First-principles data

r²SCAN gives Sn<sub>3</sub>P<sub>4</sub> (P-43m, cubic) a crystal density of 4.510 g/cm³, a mean nearest-neighbor separation of 2.544 Å, a length of lattice vector a of 5.612 Å and a Sn-site bond length averaged over the 4 nearest neighbours of 2.544 Å.
r²SCAN predicts that MoIr (Pnma, orthorhombic) has a crystal density of 16.15 g/cm³, a mean nearest-neighbor separation of 2.714 Å, a length of lattice vector a of 9.615 Å, a lattice parameter b of 4.428 Å, a lattice parameter c of 5.566 Å and a closest interatomic contact involving iridium of 2.707 Å.
HSE predicts that Pb<sub>3</sub>SnHgSe<sub>5</sub> (R3m, rhombohedral) has a crystal density of 8.032 g/cm³, a mean nearest-neighbor separation of 3.000 Å, a length of lattice vector a of 4.293 Å, a lattice parameter c of 51.91 Å and a Se-site bond length averaged over the 6 nearest neighbours of 3.024 Å.
r2SCAN+rVV10 predicts that GeAs<sub>4</sub>S<sub>7</sub> (P-3m1, trigonal) has a crystal density of 4.103 g/cm³, a mean nearest-neighbor separation of 2.540 Å, a length of lattice vector a of 3.634 Å, a lattice parameter c of 21.12 Å and an As-site bond length averaged over the 6 nearest neighbours of 2.591 Å.
GGA-PBEsol predicts that Mn<sub>2</sub>CoIn (F-43m, cubic) ((001)-plane biaxial strain: +2.4%) (remark: doubtful) has a crystal density of 8.720 g/cm³, a mean nearest-neighbor separation of 2.600 Å, a d<sub>min</sub>(Mn–first shell) of 2.600 Å, a longest Mn–X distance (X = first-shell neighbor) of 2.600 Å and a strain perpendicular to the (001) plane of -2.827 %.
rev-vdW-DF2 predicts that TeSeO4 (Pmm2) has a crystal density of 4.799 g/cm³ and a mean nearest-neighbor separation of 1.819 Å. Experimentally, TeSeO4 (Cc) has a density of 4.927 g/cm³ (X-ray diffraction).
r²SCAN gives ZnTa<sub>4</sub>In<sub>5</sub> (P4/mmm, tetragonal) a crystal density of 11.63 g/cm³, a mean nearest-neighbor separation of 2.928 Å, a length of lattice vector a of 2.928 Å, a lattice parameter c of 22.72 Å and a Ta-site bond length averaged over the 12 nearest neighbours of 3.020 Å.
r²SCAN predicts that Al<sub>9</sub>Tl<sub>3</sub>N<sub>2</sub> (P-3m1, trigonal) has a crystal density of 5.734 g/cm³, a mean nearest-neighbor separation of 2.453 Å, a length of lattice vector a of 6.136 Å, a lattice parameter c of 7.851 Å and an avg. 1NN shell distance (Tl site) of 3.011 Å.